First-principles data

With GGA-PBEsol, we obtain for B2 MgLa a N(E) within ~0.2 eV of EF of 1.014 states/eV per atom, a Fermi-surface average of vF of 3.729 10⁵ m/s, a Drude ħω_p (rms average over x, y and z) of 3.823 eV and a ρ0λ averaged over transport directions of 14.41 10⁻¹⁶ Ω m².

With GGA-PBEsol, we obtain for scandium phosphide (ScP) (Fm-3m) (using the ScAs cell parameters) a N(E) within ~0.2 eV of EF of 0.131 states/eV per atom, an isotropic shear modulus μ (Hill approximation) of 54.86 GPa, a Young's modulus E in the Hill approximation of 131.4 GPa, a C11 of 160.2 GPa, a C12 of 28.58 GPa and a C44 of 48.58 GPa.